Simulation summary

Compound & Symmetry & System & Method & Remark & Result & expt. \\
\hline
Al$_2$BiSbTe$_4$ & P2/m & 1 GPa & SCAN & - & density of states within about 0.2 eV of the Fermi level 0.450 states/eV per atom & - \\
NbMoSi$_4$C$_6$ & Pmm2 & - & SCAN & doubtful: it includes the strain energy of another functional's geometry & energy of formation 0.0 eV/atom & - \\
Li$_2$PbGeTe$_4$ & I$\bar{4}$2m & - & r2SCAN & - & energy of formation -0.6 eV/atom & - \\
HfTi2Te6 & P-31m & -1% biaxial strain in the (0001) plane & r2SCAN+rVV10 & - & volume 28 Å³/atom & - \\
FeSi2 & Fm-3m & -1% biaxial strain in the (111) plane & r2SCAN & - & lattice constant a 5.332 Å; density 4.910 g/cm³; mean distance to the nearest neighbour 2.308 Å; shortest distance from Fe to its first shell of neighbours 2.308 Å; longest distance from Fe to its first shell of neighbours 2.314 Å; strain normal to the (111) plane 1.342 % & unstrained FeSi2 (β, Cmce): density = 4.929 g/cm³; unstrained FeSi2 (γ, cubic CaF2 type, Fm-3m): a = 5.43 Å (metastable phase) \\
lithium tetraselenophosphate (Li$_3$PSe$_4$) & Pmn2$_1$ & - & r2SCAN & without LO-TO splitting & top optical phonon 448 cm-1 & - \\
Hf3Se4Te2 & P-3m1 & - & HSE06+D3(BJ) & - & density of states within about 0.2 eV of the Fermi level 0.092 states/eV per atom & - \\
ZrMnCoGe & F$\bar{4}$3m & ε$_{biax}$ = +1.5% in the (001) plane & SevenNet-0 (machine-learned potential) & - & lowest optical phonon at the zone centre (negative if imaginary) 80.95 cm⁻¹ & - \\